We ran MACE-MPA-0 (machine-learned potential) on Mo4Rh (space group R-3m) and found that its mean atomic volume is 15.3 A^3/atom.
We ran DFT (PBEsol) on ordered Ge₀.₅SiSn₀.₅C (space group P3m1) (sheared by +1.8% between the [11̄00] and [112̄0] axes) (remark: doubtful: the k-mesh, or the interpolation on it, may be too coarse) and found that its λep is 0.336.
When BeCd2Zn5S8 (space group R3m) is calculated with r2SCAN meta-GGA, the harmonic average of the effective mass of holes over crystal directions is 0.578 m_e.
We ran DFT (PBEsol) on TaMo₈ intermetallic (space group I4/mmm) (sheared by +0.75% between the [001] and [100] axes) (remark: without LO-TO splitting) and found that its top zone-centre optical mode is 275 cm^-1.